DFT results

## Ag3Sn2Ge3P6 [I-43m], Ni at an interstitial site (Ni_i)
the study of a defect (r2SCAN, against HSE06's band edges) results
defect formation energy at mid-gap under the most favorable growth conditions: 1.13 eV
ΔEf of the interstitial (EF at mid-gap, μ of the pure element): 0.19 eV

## Mg2Ti3O8 [P63mc], interstitial Mg
the study of a defect (r2SCAN, against HSE06's band edges, with one trapped carrier's self-interaction removed) results
defect formation energy at mid-gap under the most favorable growth conditions: -2.19 eV
ΔEf of the interstitial (EF at mid-gap, μ of the pure element): -4.55 eV

## ordered Cd0.875Zn0.125Te [F-43m], Sb substitutional on Te (Sb_Te)
the study of a defect (r2SCAN+rVV10, against HSE06's band edges) results
defect formation energy at mid-gap under the most favorable growth conditions: 0.54 eV
defect formation energy at mid-gap on the lowest-energy site under the most favorable growth conditions: 0.54 eV

## ZnAlPS [R3m], As substitutional on S (As_S)
the study of a defect (r2SCAN, against HSE06's band edges, with one trapped carrier's self-interaction removed) results
defect formation energy at mid-gap under the most favorable growth conditions: 0.31 eV

## AgMg2AlTe4 [I-42m], Fe at an interstitial site (Fe_i)
the study of a defect (r2SCAN+rVV10, against HSE06's band edges) results
defect formation energy at mid-gap under the most favorable growth conditions: 2.27 eV
ΔEf of the interstitial (EF at mid-gap, μ of the pure element): 2.27 eV

## Ge4SiSe6 [Cc], Ga substitutional on Si (Ga_Si)
the study of a defect (r2SCAN+rVV10, against HSE06's band edges) results
defect formation energy at mid-gap under the most favorable growth conditions: -0.30 eV

## MgMo2O7 [P2_1/c], Cl at an interstitial site (Cl_i)
the study of a defect (r2SCAN, against HSE06's band edges) results
defect formation energy at mid-gap under the most favorable growth conditions: 2.35 eV
ΔEf of the interstitial (EF at mid-gap, μ of the pure element): 1.15 eV

## ordered MgSn0.5Ge0.5N2 [Pmn2_1], Ag at an interstitial site (Ag_i)
the study of a defect (r2SCAN, against HSE06's band edges) results
defect formation energy at mid-gap under the most favorable growth conditions: 4.02 eV
silver interstitial defect formation energy relative to the pure element, with the Fermi level at midgap: 4.02 eV

## CsK2Au3Sb2 [R-3m], Na at an interstitial site (Na_i)
the study of a defect (r2SCAN+rVV10, against HSE06's band edges) results
defect formation energy at mid-gap under the most favorable growth conditions: 0.58 eV
ΔEf of the interstitial (EF at mid-gap, μ of the pure element): 0.05 eV

## Cu2CdSnSeS3 [Cm], interstitial F
the study of a defect (r2SCAN, against HSE06's band edges) results
defect formation energy at mid-gap under the most favorable growth conditions: 1.20 eV
ΔEf of the interstitial (EF at mid-gap, μ of the pure element): -2.16 eV

## BiScO3 [C2/c], Cl at an interstitial site (Cl_i)
the study of a defect (r2SCAN, against HSE06's band edges) results
defect formation energy at mid-gap under the most favorable growth conditions: 3.06 eV
chlorine interstitial defect formation energy relative to the pure element, with the Fermi level at midgap: 1.32 eV

## Bi2MoO6 [Aea2], Mg substitutional on Bi (Mg_Bi)
the study of a defect (r2SCAN, against HSE06's band edges) results
defect formation energy at mid-gap under the most favorable growth conditions: 1.33 eV

## Ag2CuPTe4 [I-4], O at an interstitial site (O_i)
the study of a defect (r2SCAN+rVV10, against HSE06's band edges) results
defect formation energy at mid-gap under the most favorable growth conditions: 1.07 eV
ΔEf of the interstitial (EF at mid-gap, μ of the pure element): -1.89 eV

## BiIn3S4 [Cc], Fe at an interstitial site (Fe_i)
the study of a defect (r2SCAN+rVV10, against HSE06's band edges) results
defect formation energy at mid-gap under the most favorable growth conditions: 0.57 eV
ΔEf of the interstitial (EF at mid-gap, μ of the pure element): 0.55 eV

## Zn2AlO2N [Cmc2_1], Li substitutional on Al (Li_Al)
the study of a defect (r2SCAN, against HSE06's band edges) results
defect formation energy at mid-gap under the most favorable growth conditions: 3.93 eV

## wurtzite ZnS [P6_3mc], Co at an interstitial site (Co_i)
the study of a defect (r2SCAN, against HSE06's band edges) results
defect formation energy at mid-gap under the most favorable growth conditions: 2.09 eV
ΔEf of the interstitial (EF at mid-gap, μ of the pure element): 2.09 eV

## Ba2Si3O8 [P21], interstitial Ag
the study of a defect (r2SCAN, against HSE06's band edges) results
defect formation energy at mid-gap under the most favorable growth conditions: 2.03 eV
ΔEf of the interstitial (EF at mid-gap, μ of the pure element): 2.03 eV

## ordered inverse spinel Zn2TiO4, Mg substitutional on Ti (Mg_Ti)
the study of a defect (r2SCAN, against HSE06's band edges) results
defect formation energy at mid-gap under the most favorable growth conditions: 1.10 eV

## ordered Mg0.8Cd0.2Se [P3m1], Na substitutional on Cd (Na_Cd)
the study of a defect (r2SCAN+rVV10, against HSE06's band edges, with one trapped carrier's self-interaction removed) results
defect formation energy at mid-gap under the most favorable growth conditions: 0.39 eV

## BeCN2 [I-4m2], Sb at an interstitial site (Sb_i)
the study of a defect (r2SCAN, against HSE06's band edges) results
defect formation energy at mid-gap under the most favorable growth conditions: 7.34 eV
ΔEf of the interstitial (EF at mid-gap, μ of the pure element): 7.34 eV

## cinnabar-type HgSe [P3_221], Tl substitutional on Hg (Tl_Hg)
the study of a defect (r2SCAN+rVV10, against HSE06's band edges) results
defect formation energy at mid-gap under the most favorable growth conditions: 0.31 eV

## ordered CuIn0.5Al0.5Se0.5S1.5 [P1], Sb substitutional on Se (Sb_Se)
the study of a defect (r2SCAN, against HSE06's band edges) results
defect formation energy at mid-gap under the most favorable growth conditions: 1.34 eV
defect formation energy at mid-gap on the lowest-energy site under the most favorable growth conditions: 1.34 eV

## monoclinic Y4Al2O9, Ca substitutional on Y (Ca_Y)
the study of a defect (r2SCAN, against HSE06's band edges, with one trapped carrier's self-interaction removed) results
defect formation energy at mid-gap under the most favorable growth conditions: -0.32 eV

## GaGeO3 [P-31m], Ti on Ge's site
the study of a defect (r2SCAN, against HSE06's band edges) results
defect formation energy at mid-gap under the most favorable growth conditions: 1.51 eV